P21/c Hf₀.₅Zr₀.₅O₂ with 9.38% of the cations replaced by Ce, zero external stress, random alloy modelled by one Zr₁₅Hf₁₄Ce₃O₆₄ SQS; DFT-PBEsol (remark: not checked against measurements); energy relative to the polar Pca21 phase: -35.2 meV per formula unit
wurtzite-phase Al₀.₆₇Sc₀.₃₃N(0001) layer between two tungsten (110) contacts held at the same potential, 6 cation planes thick, ordered alloy with zigzag chains of the rarer cation, bcc W strained to fit the film, abrupt single-domain model, at the interface that the polarization points toward; r2SCAN+rVV10 (remark: not checked against measurements); areal density of contacts from the film's Sc to the electrode's W: 18.1 per nm²; shortest length of contacts from the film's Sc to the electrode's W: 2.79 Å; mean length of contacts from the film's Sc to the electrode's W: 3.52 Å
self-trapped holes (a peroxide at charge +2) in amorphous In-Ga oxide (In:Ga = 1:2), on atoms within a few Å of an O site at the top of the valence band, originally bonded to Ga at 1.95 Å, In at 2.14 Å, In at 2.23 Å, Fermi level at the conduction band minimum, against the perfect film; HISS (remark: a learned potential made the glass; not checked against measurements, and a related check on crystals missed; a single hole may be bound too weakly; one site in one model); formation energy (charge +1): 2.22 eV
InGaZnO₄ with an amorphous structure, O atom (neighbours Ga at 1.83 Å (which has 4 O), Zn at 1.93 Å (4 O), Zn at 1.98 Å (5 O); 3.64 Å from the defect) at an O vacancy holding one H (charge -1; as H on metal; the missing O was bonded to 1 In, 1 Ga and 1 Zn; nearest metals Ga at 1.4 Å, In at 1.7 Å, Zn at 2.2 Å, Zn at 3.3 Å and In at 3.5 Å); DFT-r2SCAN (remark: not checked against measurements; a learned potential made the glass; metals trap two of the electrons, and in HSE06 such forms are almost never as stable as charge +1; without the cell's charged background, about 0.2 eV higher per unit of positive charge; with the core hole its sign may differ); initial-state O 1s binding-energy shift (relative to its element's mean in the defect-free film): -0.38 eV; initial-state O 1s binding-energy shift (relative to the same atom without the defect): -0.63 eV